Simulation summary

Zr2Co2Al [Immm], (010) surface, 10.4 Å film
functional: r²SCAN
DOS near EF (about ±0.2 eV): 0.757 states/eV per atom

cubic RhSc2Zn [Fm-3m, no. 225]
functional: GGA-PBEsol
volume per atom: 17.0 Å³ per atom

tetragonal CaP2Ru2 [I4/mmm, no. 139], neutral V_Ru, 25-atom cell
functional: GGA-PBEsol
DOS near EF (about ±0.4 eV): 0.384 states/eV per atom

orthorhombic Cs2I3Rb [Immm, no. 71]
functional: r²SCAN
directionally averaged hole effective mass (harmonic mean): 1.332 m0

W4AlSe8 [F-43m]
functional: GGA-PBEsol
frequency of the lowest Γ-point optical mode (negative values denote imaginary frequencies): 34.97 cm-1

monoclinic B4Nb3 [C2/m, no. 12], Ti_Nb (7-fold site), 1 in 15
functional: r²SCAN
unit-cell parameter a: 4.553 angstrom
unit cell dimension b: 14.07 angstrom
unit-cell parameter c: 3.137 angstrom
average of the 7 shortest interatomic distances from the doping site: 2.392 angstrom
volume change per atom: -0.509 %

trigonal Al3As3InSb(11-20) surface [P3m1, no. 156], 6.2 Å film
functional: GGA-PBEsol
electron affinity: 4.50 eV

monoclinic Co3NiRu2 [Pm, no. 6], neutral V_Ru (site 2 of 4), 36-atom cell
functional: r2SCAN+rVV10
DOS near EF (about ±0.4 eV): 1.025 states/eV per atom
spin polarization P close to the Fermi level: -28.59 %
total spin magnetic moment of the cell: 41.69 Bohr magnetons
highest spin magnetic moment among all atomic sites: 2.006 Bohr magnetons

orthorhombic BiI2S2Sb [Pmn2_1, no. 31]
functional: r2SCAN+D3(BJ)
enthalpy of formation: -0.59 eV/atom

rhombohedral In3O14ScSi4 [R-3m, no. 166]
functional: rSCAN
electron effective mass: 0.36 m0

PS3Zn, isolated sheet
functional: LDA
electron affinity: 3.55 eV

triclinic Au2Bi2Ge(010) surface [P-1, no. 2], 6.0 Å film
functional: LDA
WF: 4.47 eV